DFT results

Calculations on Be5Fe in F-43m with TM yield a net moment of 0.26 μB per atom.
Calculations on GdNb2Al4 in I4/mmm with HSE06 yield a net moment of 1.00 μB per atom.
With r²SCAN, we obtain for CaUSi4 in I-4m2 a net moment of 0.42 μB per atom.
With mBEEF, we obtain for MnPtCo4 in Cmmm a net moment of 1.89 μB per atom.
Calculations on Li3CeSb2 in P-3m1 (strained +3.6% in shear between [11-20] and [1-100]) with MGGAC yield a net moment of 0.17 μB per atom.
Calculations on Au5Ni4 in C2/m (spins ferromagnetic) with BEEF-vdW (remark: doubtful) yield a net moment of 0.12 μB per atom.
With r2SCAN+rVV10, we obtain for sodium hexafluorochromate(III) (Na3CrF6) in P-31c a net moment of 0.30 μB per atom.
With r²SCAN, we obtain for Mn2Co3Al in Cmmm ([001] axis strained uniaxially by +1%) a net moment of 1.34 μB per atom.